First-principles data

Q: What does HSE06 give for Pt on Ga's site in wurtzite GaN [P63mc] (charge +1, spin 1, about Cs symmetry, nucleus: Ga with 4 N at 1.93 to 1.99 Å, 3.24 Å from the atom with the most spin, mean of 2 alike) (remark: the ground state is unsure)?
A: The ⁶⁹Ga quadrupole coupling constant is 16.0 MHz, the EFG asymmetry parameter η is 0.28, the local spin population from Voronoi analysis is 0.007 electrons, the site-projected net spin of s character (PAW sphere) is 0.001 electrons, the integrated p spin density inside the atomic PAW sphere is 0.005 electrons and the atomic d spin population ρ$_d$ (PAW sphere) is 0.002 electrons.